{"formula": "In-Ga-Zn oxide (amorphous, 10:1:1 metal atomic ratio)", "case": "O atom (neighbours Zn at 2.05 Å (which has 4 O), In at 2.21 Å (5 O), In at 2.22 Å (5 O), In at 2.27 Å (5 O); 1.64 Å from the defect) at an O vacancy (charge +2; the missing O was bonded to 2 In and 1 Zn; nearest metals Zn at 1.9 Å, In at 2.2 Å, In at 2.3 Å, In at 3.2 Å and In at 3.5 Å), 1 eV broadening, energies calibrated against the measured ZnO peak", "xc": "LAK with a full core hole on r²SCAN geometries", "remark": "such values missed their lab check; a learned potential made the glass", "O K-edge onset energy (σ = 0.25 Mb) [eV]": 531.21, "centroid energy of the O K-edge absorption spectrum between 528 and 548 eV [eV]": 538.17, "O K-edge XAS peak position (1st of 2 peaks) [eV]": 532.8, "energy of the 2nd of 2 peaks in the O K-edge XANES [eV]": 538.5}
{"formula": "indium gallium oxide (amorphous, 1 In per 5 Ga)", "case": "O atom (neighbours Ga at 1.78 Å (which has 4 O), Ga at 1.79 Å (4 O)), no defects, quench #6, broadening = 1 eV, energy calibrated to expt. ZnO peak", "xc": "LAK with a full core hole on r²SCAN geometries", "remark": "such values missed their lab check; a learned potential made the glass", "O K-edge onset energy (σ = 0.25 Mb) [eV]": 531.58, "centroid energy of the O K-edge absorption spectrum between 528 and 548 eV [eV]": 538.28, "O K-edge XAS peak position (1st of 3 peaks) [eV]": 534.6, "energy of the 2nd of 3 peaks in the O K-edge XANES [eV]": 537.7, "O K-edge absorption peak energy (3rd of 3 peaks) [eV]": 543.9}
{"formula": "In-Ga-Zn oxide (amorphous, 1:4:1 metal atomic ratio)", "case": "O atom (of those within 4 Å) whose 1s level changes most at an O vacancy (charge +2)", "xc": "LAK with a full core hole on r²SCAN geometries", "remark": "such values missed their lab check; a learned potential made the glass; most sites include a lasting rearrangement of the glass", "arithmetic mean of the oxygen K-edge onsets of 34 sites (defined at 0.25 Mb, 1 eV spectral broadening, energy axis calibrated with the measured ZnO peak) [eV]": 532.13, "photon energy at which the O K-edge absorption cross-section rises to 0.25 Mb (lowest of 34 sites, 1 eV broadening, calibrated on the experimental ZnO peak) [eV]": 531.13, "highest O K-edge XAS onset energy among 34 sites (at a cross section of 0.25 Mb, broadened by 1 eV, aligned to the experimental ZnO peak) [eV]": 533.27, "1σ(E_onset) for O K-edge absorption over 34 sites [eV]": 0.55, "mean O K-edge onset energy of the 4 sites coordinated by 2 Ga and 1 Zn (at a cross section of 0.25 Mb, 1 eV broadening, aligned to the experimental ZnO peak) [eV]": 532.01, "site-averaged O K-edge XANES onset energy (11 sites with 3 Ga nearest neighbors, 0.25 Mb cross-section criterion, 1 eV broadening, energy scale aligned with the measured ZnO peak) [eV]": 532.47}
{"formula": "a-InGaZnO4 (cooling rate 3 K/ps)", "case": "O atom (neighbours Ga at 1.93 Å (which has 4 O), In at 2.11 Å (5 O), In at 2.20 Å (5 O)), no defects, quench #6, broadening = 1 eV, energy calibrated to expt. ZnO peak", "xc": "r²SCAN with a full core hole", "remark": "such values missed their lab check; a learned potential made the glass", "O K-edge onset energy (σ = 0.25 Mb) [eV]": 531.30, "centroid energy of the O K-edge absorption spectrum between 528 and 548 eV [eV]": 538.48, "O K-edge XAS peak position (1st of 5 peaks) [eV]": 532.5, "energy of the 2nd of 5 peaks in the O K-edge XANES [eV]": 535.1, "O K-edge absorption peak energy (3rd of 5 peaks) [eV]": 537.7, "O K-edge XANES peak energy (peak 4 of 5) [eV]": 539.5}
{"formula": "In-Ga-Zn oxide (amorphous, 3:2:1 metal atomic ratio)", "case": "O atom (of those within 4 Å) whose 1s level changes most at an O vacancy (charge +2)", "xc": "LAK with a full core hole on r²SCAN geometries", "remark": "such values missed their lab check; a learned potential made the glass; some sites aren't minima in HSE06; some sites include a lasting rearrangement of the glass", "site-averaged O K-edge XANES onset energy (3 sites with 3 In nearest neighbors, 0.25 Mb cross-section criterion, 1 eV broadening, energy scale aligned with the measured ZnO peak) [eV]": 530.67, "mean O K-edge onset energy of the 4 sites coordinated by 3 In and 1 Ga (at a cross section of 0.25 Mb, 1 eV broadening, aligned to the experimental ZnO peak) [eV]": 531.86, "site-averaged O K-edge XANES onset energy (3 sites with 4 In nearest neighbors, 0.25 Mb cross-section criterion, 1 eV broadening, energy scale aligned with the measured ZnO peak) [eV]": 531.04, "mean O K-edge onset energy of the 3 sites coordinated by 1 In and 2 Ga (at a cross section of 0.25 Mb, 1 eV broadening, aligned to the experimental ZnO peak) [eV]": 532.32, "arithmetic mean of the oxygen K-edge onsets of the 5 sites with bonds to 1 indium, 1 gallium and 1 zinc atoms (defined at 0.25 Mb, 1 eV spectral broadening, energy axis calibrated with the measured ZnO peak) [eV]": 531.82, "arithmetic mean of the oxygen K-edge onsets of the 3 sites with bonds to 1 indium, 1 gallium and 2 zinc atoms (defined at 0.25 Mb, 1 eV spectral broadening, energy axis calibrated with the measured ZnO peak) [eV]": 531.96}
{"formula": "In-Ga-Zn oxide (amorphous, 1:3:2 metal atomic ratio)", "case": "O atom (neighbours Ga at 1.91 Å (which has 4 O), Ga at 1.94 Å (5 O), Zn at 2.01 Å (4 O)), no defects, quench #8, broadening = 1 eV, energy calibrated to expt. ZnO peak", "xc": "LAK with a full core hole on r²SCAN geometries", "remark": "such values missed their lab check; a learned potential made the glass", "O K-edge onset energy (σ = 0.25 Mb) [eV]": 532.19, "centroid energy of the O K-edge absorption spectrum between 528 and 548 eV [eV]": 538.35, "O K-edge XAS peak position (1st of 4 peaks) [eV]": 534.1, "energy of the 2nd of 4 peaks in the O K-edge XANES [eV]": 538.6, "O K-edge absorption peak energy (3rd of 4 peaks) [eV]": 540.6, "O K-edge XANES peak energy (peak 4 of 4) [eV]": 544.6}
{"formula": "amorphous In-Ga-Zn oxide (In:Ga:Zn = 1:3:6)", "case": "O atom (neighbours Zn at 1.97 Å (which has 4 O), Zn at 2.04 Å (4 O), In at 2.09 Å (5 O), In at 2.33 Å (6 O); 2.45 Å from the defect) at an O vacancy (charge 0; the missing O was bonded to 1 Ga and 3 Zn; nearest metals Ga at 1.4 Å, Zn at 1.7 Å, Zn at 1.8 Å, Zn at 2.5 Å and Zn at 3.5 Å), 1 eV broadening, energy scale calibrated to ZnO's measured peak", "xc": "r²SCAN with a full core hole", "remark": "such values missed their lab check; a learned potential made the glass", "O K-edge onset energy (σ = 0.25 Mb) [eV]": 531.57, "centroid energy of the O K-edge absorption spectrum between 528 and 548 eV [eV]": 538.46, "O K-edge XAS peak position (1st of 3 peaks) [eV]": 533.3, "energy of the 2nd of 3 peaks in the O K-edge XANES [eV]": 538.8, "O K-edge absorption peak energy (3rd of 3 peaks) [eV]": 541.4}
{"formula": "indium zinc oxide (amorphous, 1 In per 2 Zn)", "case": "O atom (neighbours In at 2.04 Å (which has 5 O), Zn at 2.07 Å (5 O), In at 2.09 Å (6 O)), no defects, quench #1, broadening = 1 eV, energy calibrated to expt. ZnO peak", "xc": "LAK with a full core hole on r²SCAN geometries", "remark": "such values missed their lab check; a learned potential made the glass", "O K-edge onset energy (σ = 0.25 Mb) [eV]": 530.95, "centroid energy of the O K-edge absorption spectrum between 528 and 548 eV [eV]": 538.24, "O K-edge XAS peak position (1st of 3 peaks) [eV]": 533.0, "energy of the 2nd of 3 peaks in the O K-edge XANES [eV]": 534.9, "O K-edge absorption peak energy (3rd of 3 peaks) [eV]": 540.5}
{"formula": "In-Ga-Zn oxide (amorphous, 1:1:2 metal atomic ratio)", "case": "O atom (neighbours Zn at 1.88 Å (which has 3 O), Zn at 1.99 Å (4 O), In at 2.25 Å (6 O), In at 2.53 Å (5 O); 2.4 Å from the defect) at an O vacancy (charge +2; the missing O was bonded to 1 Ga and 3 Zn; nearest metals Zn at 2.1 Å, Zn at 2.3 Å, Ga at 2.9 Å, Zn at 2.9 Å and Zn at 3.4 Å), 1 eV broadening, energies calibrated against the measured ZnO peak", "xc": "r²SCAN with half a core hole", "remark": "such values missed their lab check; a learned potential made the glass", "O K-edge onset energy (σ = 0.25 Mb) [eV]": 531.56, "centroid energy of the O K-edge absorption spectrum between 528 and 548 eV [eV]": 538.17, "O K-edge XAS peak position (1st of 3 peaks) [eV]": 533.4, "energy of the 2nd of 3 peaks in the O K-edge XANES [eV]": 537.4, "O K-edge absorption peak energy (3rd of 3 peaks) [eV]": 542.0}
{"formula": "gallium zinc oxide (amorphous, 5 Ga per 1 Zn)", "case": "O atom (neighbours Ga at 1.84 Å (which has 4 O), Ga at 1.92 Å (5 O), Ga at 1.97 Å (5 O)), lower-energy rearrangement of defect-free quenched sample 3, with a broadening of 1 eV, photon energies calibrated to the peak measured for ZnO", "xc": "LAK with a full core hole on r²SCAN geometries", "remark": "such values missed their lab check; a learned potential made the glass", "O K-edge onset energy (σ = 0.25 Mb) [eV]": 532.74, "centroid energy of the O K-edge absorption spectrum between 528 and 548 eV [eV]": 538.76, "energy of the absorption maximum in the single-peaked O K-edge spectrum [eV]": 535.0}
{"formula": "gallium zinc oxide (amorphous, 1 Ga per 2 Zn)", "case": "O atom (neighbours Ga at 1.86 Å (which has 4 O), Ga at 1.87 Å (4 O), Zn at 1.96 Å (4 O)), no defects, quench #5, broadening = 1 eV, energy calibrated to expt. ZnO peak", "xc": "r²SCAN with a full core hole", "remark": "such values missed their lab check; a learned potential made the glass", "O K-edge onset energy (σ = 0.25 Mb) [eV]": 532.55, "centroid energy of the O K-edge absorption spectrum between 528 and 548 eV [eV]": 538.77, "O K-edge XAS peak position (1st of 2 peaks) [eV]": 534.1, "energy of the 2nd of 2 peaks in the O K-edge XANES [eV]": 538.4}
{"formula": "Ga2O3 in the amorphous phase", "case": "O atom (neighbours Ga at 1.79 Å (which has 4 O), Ga at 1.88 Å (5 O), Ga at 1.92 Å (6 O)), no defects, quench #5, broadening = 1 eV, energy calibrated to expt. ZnO peak", "xc": "r²SCAN with a full core hole", "remark": "such values missed their lab check; a learned potential made the glass", "O K-edge onset energy (σ = 0.25 Mb) [eV]": 533.04, "centroid energy of the O K-edge absorption spectrum between 528 and 548 eV [eV]": 539.20, "O K-edge XAS peak position (1st of 3 peaks) [eV]": 536.0, "energy of the 2nd of 3 peaks in the O K-edge XANES [eV]": 539.2, "O K-edge absorption peak energy (3rd of 3 peaks) [eV]": 542.4}
{"formula": "amorphous In-Ga oxide (In:Ga = 1:1)", "case": "O atom (neighbours Ga at 1.89 Å (which has 4 O), Ga at 1.89 Å (4 O), Ga at 1.98 Å (5 O)), defect-free, quenched sample 7, 1 eV broadening, energy scale calibrated to ZnO's measured peak", "xc": "r²SCAN with half a core hole", "remark": "such values missed their lab check; a learned potential made the glass", "O K-edge onset energy (σ = 0.25 Mb) [eV]": 532.68, "centroid energy of the O K-edge absorption spectrum between 528 and 548 eV [eV]": 539.01, "O K-edge XAS peak position (1st of 3 peaks) [eV]": 535.6, "energy of the 2nd of 3 peaks in the O K-edge XANES [eV]": 538.3, "O K-edge absorption peak energy (3rd of 3 peaks) [eV]": 540.2}
{"formula": "In-Ga-Zn oxide (amorphous, 2:2:1 metal atomic ratio)", "case": "O atom (of a hydroxyl; neighbours In at 2.16 Å (which has 5 O), In at 2.24 Å (6 O), In at 2.30 Å (6 O); H at 1.020 Å; 1.02 Å from the defect) at interstitial H (charge +1; as a hydroxyl; nearest metals In at 2.3 Å, In at 2.6 Å, In at 2.7 Å, In at 2.7 Å and Ga at 3.0 Å), 1 eV broadening, energies calibrated against the measured ZnO peak", "xc": "r²SCAN with a full core hole", "remark": "such values missed their lab check; a learned potential made the glass; includes a lasting rearrangement of the glass", "O K-edge onset energy (σ = 0.25 Mb) [eV]": 533.06, "centroid energy of the O K-edge absorption spectrum between 528 and 548 eV [eV]": 539.40, "O K-edge XAS peak position (1st of 3 peaks) [eV]": 534.6, "energy of the 2nd of 3 peaks in the O K-edge XANES [eV]": 539.9, "O K-edge absorption peak energy (3rd of 3 peaks) [eV]": 545.4}
{"formula": "gallium zinc oxide (amorphous, 1 Ga per 5 Zn)", "case": "O atom (neighbours Ga at 1.89 Å (which has 4 O), Zn at 1.89 Å (3 O), Zn at 2.01 Å (4 O), Zn at 2.06 Å (4 O)), no defects, quench #2, broadening = 1 eV, energy calibrated to expt. ZnO peak", "xc": "LAK with a full core hole on r²SCAN geometries", "remark": "such values missed their lab check; a learned potential made the glass", "O K-edge onset energy (σ = 0.25 Mb) [eV]": 532.38, "centroid energy of the O K-edge absorption spectrum between 528 and 548 eV [eV]": 538.88, "O K-edge XAS peak position (1st of 3 peaks) [eV]": 534.2, "energy of the 2nd of 3 peaks in the O K-edge XANES [eV]": 537.8, "O K-edge absorption peak energy (3rd of 3 peaks) [eV]": 543.1}
{"formula": "gallium zinc oxide (amorphous, 2 Ga per 1 Zn)", "case": "O atom (neighbours Ga at 1.83 Å (which has 4 O), Zn at 1.96 Å (4 O), Zn at 2.00 Å (4 O)), no defects, quench #4, broadening = 1 eV, energy calibrated to expt. ZnO peak", "xc": "r²SCAN with half a core hole", "remark": "such values missed their lab check; a learned potential made the glass", "O K-edge onset energy (σ = 0.25 Mb) [eV]": 532.40, "centroid energy of the O K-edge absorption spectrum between 528 and 548 eV [eV]": 538.57, "O K-edge XAS peak position (1st of 2 peaks) [eV]": 535.3, "energy of the 2nd of 2 peaks in the O K-edge XANES [eV]": 538.5}
{"formula": "indium gallium oxide (amorphous, 2 In per 1 Ga)", "case": "O atom (neighbours In at 2.07 Å (which has 7 O), In at 2.20 Å (6 O), In at 2.22 Å (6 O), In at 2.44 Å (6 O)), no defects, quench #8, broadening = 1 eV, energy calibrated to expt. ZnO peak", "xc": "LAK with a full core hole on r²SCAN geometries", "remark": "such values missed their lab check; a learned potential made the glass", "O K-edge onset energy (σ = 0.25 Mb) [eV]": 531.14, "centroid energy of the O K-edge absorption spectrum between 528 and 548 eV [eV]": 538.38, "O K-edge XAS peak position (1st of 3 peaks) [eV]": 532.8, "energy of the 2nd of 3 peaks in the O K-edge XANES [eV]": 537.1, "O K-edge absorption peak energy (3rd of 3 peaks) [eV]": 539.5}
{"formula": "In-Ga-Zn oxide (amorphous, 2:1:3 metal atomic ratio)", "case": "O atom (neighbours Zn at 1.91 Å (which has 4 O), In at 2.06 Å (5 O), In at 2.14 Å (4 O); 3.15 Å from the defect) at an O vacancy (charge 0; the missing O was bonded to 1 In and 3 Zn; nearest metals In at 1.4 Å, Zn at 1.9 Å, Zn at 2.0 Å, Zn at 2.2 Å and Zn at 3.2 Å), 1 eV broadening, energies calibrated against the measured ZnO peak", "xc": "r²SCAN with a full core hole", "remark": "such values missed their lab check; a learned potential made the glass", "O K-edge onset energy (σ = 0.25 Mb) [eV]": 531.34, "centroid energy of the O K-edge absorption spectrum between 528 and 548 eV [eV]": 538.26, "O K-edge XAS peak position (1st of 4 peaks) [eV]": 533.1, "energy of the 2nd of 4 peaks in the O K-edge XANES [eV]": 536.7, "O K-edge absorption peak energy (3rd of 4 peaks) [eV]": 540.6, "O K-edge XANES peak energy (peak 4 of 4) [eV]": 544.4}
{"formula": "amorphous In-Ga-Zn oxide (In:Ga:Zn = 3:1:2)", "case": "O atom (neighbours Zn at 2.01 Å (which has 4 O), In at 2.09 Å (5 O), In at 2.14 Å (6 O)), defect-free, quenched sample 7, 1 eV broadening, energy scale calibrated to ZnO's measured peak", "xc": "LAK with a full core hole on r²SCAN geometries", "remark": "such values missed their lab check; a learned potential made the glass", "O K-edge onset energy (σ = 0.25 Mb) [eV]": 530.89, "centroid energy of the O K-edge absorption spectrum between 528 and 548 eV [eV]": 538.17, "O K-edge XAS peak position (1st of 3 peaks) [eV]": 533.7, "energy of the 2nd of 3 peaks in the O K-edge XANES [eV]": 537.6, "O K-edge absorption peak energy (3rd of 3 peaks) [eV]": 542.5}
{"formula": "gallium zinc oxide (amorphous, 1 Ga per 1 Zn)", "case": "O atom (neighbours Ga at 1.86 Å (which has 4 O), Ga at 1.89 Å (4 O), Zn at 1.96 Å (4 O); 3.16 Å from the defect) at an O vacancy (charge +2; the missing O was bonded to 2 Ga and 1 Zn; nearest metals Zn at 2.7 Å, Ga at 2.7 Å, Ga at 3.1 Å, Zn at 3.7 Å and Ga at 3.8 Å), 1 eV broadening, energies calibrated against the measured ZnO peak", "xc": "LAK with a full core hole on r²SCAN geometries", "remark": "such values missed their lab check; a learned potential made the glass", "O K-edge onset energy (σ = 0.25 Mb) [eV]": 532.21, "centroid energy of the O K-edge absorption spectrum between 528 and 548 eV [eV]": 538.36, "O K-edge XAS peak position (1st of 4 peaks) [eV]": 533.7, "energy of the 2nd of 4 peaks in the O K-edge XANES [eV]": 535.5, "O K-edge absorption peak energy (3rd of 4 peaks) [eV]": 540.2, "O K-edge XANES peak energy (peak 4 of 4) [eV]": 542.8}
{"formula": "indium zinc oxide (amorphous, 2 In per 1 Zn)", "case": "O atom (neighbours Zn at 1.88 Å (which has 5 O), Zn at 1.90 Å (4 O), In at 2.05 Å (5 O)), no defects, quench #8, broadening = 1 eV, energy calibrated to expt. ZnO peak", "xc": "LAK with a full core hole on r²SCAN geometries", "remark": "such values missed their lab check; a learned potential made the glass", "O K-edge onset energy (σ = 0.25 Mb) [eV]": 531.19, "centroid energy of the O K-edge absorption spectrum between 528 and 548 eV [eV]": 538.55, "O K-edge XAS peak position (1st of 5 peaks) [eV]": 533.2, "energy of the 2nd of 5 peaks in the O K-edge XANES [eV]": 536.2, "O K-edge absorption peak energy (3rd of 5 peaks) [eV]": 540.8, "O K-edge XANES peak energy (peak 4 of 5) [eV]": 544.3}
{"formula": "indium gallium oxide (amorphous, 1 In per 2 Ga)", "case": "O atom (neighbours Ga at 1.84 Å (which has 4 O), Ga at 1.88 Å (5 O), In at 2.23 Å (6 O)), lower-energy rearrangement of defect-free quenched sample 4, with a broadening of 1 eV, photon energies calibrated to the peak measured for ZnO", "xc": "LAK with a full core hole on r²SCAN geometries", "remark": "such values missed their lab check; a learned potential made the glass", "O K-edge onset energy (σ = 0.25 Mb) [eV]": 531.97, "centroid energy of the O K-edge absorption spectrum between 528 and 548 eV [eV]": 538.45, "O K-edge XAS peak position (1st of 3 peaks) [eV]": 533.8, "energy of the 2nd of 3 peaks in the O K-edge XANES [eV]": 537.1, "O K-edge absorption peak energy (3rd of 3 peaks) [eV]": 538.4}
{"formula": "indium zinc oxide (amorphous, 5 In per 1 Zn)", "case": "O atom (neighbours In at 2.10 Å (which has 5 O), In at 2.14 Å (5 O), In at 2.19 Å (5 O); 3.18 Å from the defect) at an O vacancy (charge +2; the missing O was bonded to 3 In; nearest metals In at 2.3 Å, In at 2.5 Å, In at 3.2 Å, In at 3.6 Å and In at 3.7 Å), 1 eV broadening, energies calibrated against the measured ZnO peak", "xc": "r²SCAN with half a core hole", "remark": "such values missed their lab check; a learned potential made the glass; includes a lasting rearrangement of the glass", "O K-edge onset energy (σ = 0.25 Mb) [eV]": 530.69, "centroid energy of the O K-edge absorption spectrum between 528 and 548 eV [eV]": 538.12, "O K-edge XAS peak position (1st of 5 peaks) [eV]": 531.8, "energy of the 2nd of 5 peaks in the O K-edge XANES [eV]": 534.6, "O K-edge absorption peak energy (3rd of 5 peaks) [eV]": 536.7, "O K-edge XANES peak energy (peak 4 of 5) [eV]": 538.6}
{"formula": "In-Ga-Zn oxide (amorphous, 4:2:3 metal atomic ratio)", "case": "O atom (neighbours Ga at 1.92 Å (which has 4 O), Zn at 1.94 Å (4 O), Ga at 1.98 Å (5 O), In at 2.63 Å (5 O); 3.35 Å from the defect) at an O vacancy (charge 0; the missing O was bonded to 2 In and 1 Ga; nearest metals Ga at 1.4 Å, In at 1.8 Å, In at 2.3 Å, Zn at 2.7 Å and Zn at 3.4 Å), 1 eV broadening, energies calibrated against the measured ZnO peak", "xc": "r²SCAN with a full core hole", "remark": "such values missed their lab check; a learned potential made the glass", "O K-edge onset energy (σ = 0.25 Mb) [eV]": 532.30, "centroid energy of the O K-edge absorption spectrum between 528 and 548 eV [eV]": 538.58, "O K-edge XAS peak position (1st of 2 peaks) [eV]": 534.8, "energy of the 2nd of 2 peaks in the O K-edge XANES [eV]": 538.3}